| compound | space group | method | result |
|---|---|---|---|
| Rb2TcI6 | P21/c | r2SCAN+rVV10 | magnetic moment 0.0 μB per atom |
| Cs4SrCl6 | R-3c | PBEsol | rise of pressure for each kelvin at fixed volume and 300 K by PBEsol 1.90 MPa/K |
| MgNiTiO4 | Imma | r2SCAN+U | magnetic moment 0.0 μB per atom |
| TlIO3 | R3m | HSE06 | magnetic moment 0.0 μB per atom |
| PbMn2O4 | Ama2 | r2SCAN+U | computed band gap 1.6 eV |
| BaMo3Sb3 | P63/m | r2SCAN | volume 27 Å³ per atom |
| PbSc<sub>2</sub> | P6<sub>3</sub>/mmc, no. 194 | r2SCAN | largest atomic moment 0.81 μB; magnetisation 0.32 T; size of the spin polarisation at Fermi level 50 %; lead of parallel spins over the best other order 48 meV per magnetic atom |
| ScAlF6 | Fm-3m | r2SCAN | electronic permittivity by r2SCAN 2.00 |
| NaLi2GaP2 | I-42d | HSEsol | computed least direct gap 2.15 eV; density 2.62 g/cm³; energy above competing phases 78 meV/atom |
| Al<sub>2</sub>O<sub>4</sub>V | Imma, no. 74 | r2SCAN | volume 10 Å³ per atom |
| SrBeCm2O5 | I4/mcm | r2SCAN | density 9.80 g/cm³; energy above competing phases 5 meV/atom; cohesive energy 6.31 eV/atom |
| Ir<sub>3</sub>ReRh<sub>2</sub>Ru<sub>2</sub> | Cmmm, no. 65 | PBE | magnetic moment 0.0 μB per atom |
| H<sub>2</sub>NaPdRb | P4/nmm, no. 129 | r2SCAN | formation energy -0.3 eV per atom |
| H<sub>7</sub>K<sub>2</sub>Ni | R-3m, no. 166 | PBE | computed least direct gap 3.40 eV |
| CuMg | Pm-3m, no. 221 | r2SCAN+rVV10 | top edge of the filled d states -2.62 eV |
| Rh2MnSi | Fm-3m | r2SCAN | largest atomic moment 3.82 μB; magnetisation 1.11 T; size of the spin polarisation at Fermi level 85 %; lead of parallel spins over the best other order 32 meV per magnetic atom |